First-principles data

zinc-blende CdTe in F-43m, Ge on Cd's site, charge +2 by r²SCAN -> q_Bader(Te) averaged over 4 atoms 2.7 Å from the defect center -0.45 e, q_Bader(Cd) averaged over 11 atoms 4.7 Å from the defect center 0.60 e